Computed values

TaC (Fm$\bar{3}$m), Sb substituting for Ta / RPBE on r²SCAN geometries (remark: not checked against measurements) / solution energy (against bulk Sb and bulk Ta) 6.18 eV
ScAl (Pm$\bar{3}$m), Sn substituting for Sc / optB86b-vdW on r²SCAN geometries (remark: not checked against measurements; may not be converged with the cell's size) / solution energy (against bulk Sn and bulk Sc) 1.47 eV
TiSi$_2$ (Fddd), Ca substituting for Si / PBEsol on r²SCAN geometries (remark: not checked against measurements) / solution energy (against bulk Ca and bulk Si) 3.21 eV
Ni$_2$Si (Pnma), Be substituting for Si / RPBE on r²SCAN geometries (remark: not checked against measurements) / solution energy (against bulk Be and bulk Si) 0.32 eV